## TiO₂(001) (anatase, hydroxylated, terminal OH at 4.7 nm⁻²), C atom (in C2H6Al; bonded to 3 H and Al; C-Al 1.97 Å) of the adsorbed product of the step O-H* + AlMe3 → O-AlMe2* + CH4, coverage 0.78 per nm²
r2SCAN ΔSCF on r2SCAN+rVV10 geometries results
remark: not checked against measurements; the real surface's full reconstruction is left out; the product may have lower forms
shift in C 1s binding energy from that of C bonded to 3 H and Al in gaseous trimethylaluminum (TMA): -1.10 eV
initial-state contribution to the C 1s core-level shift relative to C bonded to 3 H and Al in gas-phase AlMe3: 0.04 eV
C 1s CLS final-state contribution (ref. C bonded to 3 H and Al, gaseous TMA): -1.14 eV

## bare Ir(111), C atom (in C8H20N2Si; bonded to 3 H and C; one of 6 alike) of reacted SiH2(NHtBu)2 (split into C8H20N2Si (on Ir) and 2 × H (on Ir)), coverage 0.63 per nm²
r2SCAN ΔSCF on r2SCAN+rVV10 geometries results
remark: not checked against measurements; other products may be lower; the hole is probably overscreened in this small cell; a charge-transfer final state, so the main line may lie higher
core-level C 1s binding-energy shift (relative to C bonded to 3 H and C in gaseous SiH2(NHtBu)2, after adding the adsorbate-free surface's work function): 0.09 eV
final-state (screening) part of the C 1s shift (relative to C bonded to 3 H and C in gaseous SiH2(NHtBu)2, after adding the adsorbate-free surface's work function): -1.23 eV

## α-Al₂O₃ (0001) (hydroxylated, bridging OH: 15.3 nm⁻²), C atom (in a molecule with no bond to the surface; bonded to 2 H, N and C; one of 4 alike) of intact adsorbed SiH2(NEt2)2, coverage 0.73 per nm²
r2SCAN ΔSCF on r2SCAN+rVV10 geometries results
remark: not checked against measurements
C 1s CLS relative to the free SiH2(NEt2)2 molecule, C bound to 2 H, N and C: -1.08 eV
initial-state part of the C 1s shift (relative to C bonded to 2 H, N and C in gaseous SiH2(NEt2)2): -0.19 eV
final-state (screening) part of the C 1s shift (relative to C bonded to 2 H, N and C in gaseous SiH2(NEt2)2): -0.89 eV

## (101) surface of α-cristobalite SiO₂ bearing 2.4 trimethylsiloxy and 2.4 OH groups per square nanometer, C atom (in COS; bonded to O and S, and to C of the surface) of reacted COS (turned into C2H3OS (with CH3 from the slab, on Si)), coverage 0.61 per nm²
PBEsol ΔSCF on r2SCAN+rVV10 geometries results
remark: not checked against measurements; one of several forms of this termination; other products may be lower; less sure, as electrons probably drifted into a level that the hole pulls down
C 1s core-level shift with respect to the C atom bound to O and S in gaseous COS: -2.67 eV

## fluorinated m-HfO₂(001) with 7.6 bridging F/nm², C atom (bonded to 2 H, C and S) of intact adsorbed EtSH, coverage 0.95 per nm²
r2SCAN ΔSCF on r2SCAN+rVV10 geometries results
remark: not checked against measurements; one of several forms of this termination; the surface is metastable, as it has a lower form
C 1s CLS relative to C bonded to 2 H, C and S in gas-phase ethanethiol: -0.33 eV
initial-state part of the C 1s shift (relative to C bonded to 2 H, C and S in gaseous EtSH): 0.86 eV
final-state (screening) part of the C 1s shift (relative to C bonded to 2 H, C and S in gaseous EtSH): -1.19 eV

## AlN(0001) with a 3:4 ratio of adsorbed F to top-layer Al, C atom (bonded to 2 H, C and S) of intact adsorbed EtSH, coverage 1.00 per nm²
HSE06 ΔSCF on r2SCAN+rVV10 geometries results
remark: not checked against measurements; the slab has an unscreened polarization field; a bond of the surface opens
C 1s CLS relative to C bonded to 2 H, C and S in gas-phase ethanethiol: 0.37 eV

## β-Si₃N₄(0001) slab terminated by 6.0 NH₂ and 6.0 NH per square nanometer of surface, C atom (bonded to 3 H and O; one of 4 alike) of intact adsorbed Ti(OMe)4, coverage 0.67 per nm²
HSE06 ΔSCF on r2SCAN+rVV10 geometries results
remark: not checked against measurements
core-level C 1s binding-energy shift (relative to C bonded to 3 H and O in gaseous Ti(OMe)4): -1.33 eV

## SiO2 on the polar faces of 4H-SiC (model 4), C atom (bonded to 1 P at 1.80 Å and 3 Si at 1.90 to 1.94 Å; bonded to the added P; 1.3 Å into the 4H-SiC from the interface at the Si face (0001) of 4H-SiC) at a C dangling bond (backed by three C, a C on a Si site of the top layer) with P in place of the C (charge +1; spin moment 1 μB; 0.8 Å into the 4H-SiC from the interface at the Si face (0001) of 4H-SiC) in a stack
HSE06 ΔSCF results
remark: atoms' shifts narrowly missed their lab check; one small model of the interface; the mean of any spin-split line
ΔEB(C 1s) relative to the same atom in the defect-free system: 0.73 eV